DFT results

crystal & system & method & remark & initial-state In 1s binding energy relative to the average for indium in the defect-free film [eV] & initial-state contribution to the In 1s binding energy shift, referenced to the same atom with no defect present [eV] \\
\hline
amorphous ternary oxide containing indium and zinc in a mole ratio of 5 to 1 & In atom (bonded to 6 O; 2.89 Å from the defect) at interstitial H (charge +1; as a hydroxyl; nearest metals In at 2.6 Å, In at 2.7 Å, In at 2.9 Å, In at 3.0 Å and In at 3.2 Å) & DFT-r2SCAN & not checked against measurements; a learned potential made the glass; without the cell's charged background, about 0.2 eV higher per unit of positive charge; with the core hole its sign may differ & 0.25 & 0.34 \\
amorphous indium gallium zinc oxide with an atomic ratio of In:Ga:Zn = 10:1:1 & In atom (bonded to 4 O; 2.94 Å from the defect) at interstitial H (charge +1; as a hydroxyl; nearest metals In at 2.5 Å, In at 2.7 Å, Zn at 2.7 Å, In at 2.9 Å and In at 3.1 Å) & DFT-r2SCAN & not checked against measurements; a learned potential made the glass; without the cell's charged background, about 0.2 eV higher per unit of positive charge; with the core hole its sign may differ & 0.16 & 0.05 \\
amorphous form of InGaZnO4 & In atom (bonded to 6 O; 3.04 Å from the defect) at interstitial H (charge +1; as a hydroxyl; nearest metals Zn at 2.3 Å, Ga at 2.4 Å, Zn at 2.8 Å, In at 3.0 Å and Ga at 3.1 Å) & DFT-r2SCAN & not checked against measurements; a learned potential made the glass; the structure isn't a minimum in HSE06; includes a lasting rearrangement of the glass; without the cell's charged background, about 0.2 eV higher per unit of positive charge; with the core hole its sign may differ & -0.30 & 0.09 \\
amorphous indium gallium zinc oxide with an atomic ratio of In:Ga:Zn = 2:2:1 & In atom (bonded to 5 O; to 6 O without the defect; 2.63 Å from the defect) at interstitial H (charge -1; as H on metal; nearest metals Zn at 1.6 Å, In at 2.3 Å, In at 2.6 Å, Ga at 3.4 Å and In at 3.6 Å) & DFT-r2SCAN & not checked against measurements; a learned potential made the glass; usually not the lowest form at this charge; without the cell's charged background, about 0.2 eV higher per unit of positive charge; with the core hole its sign may differ & 0.50 & 0.06 \\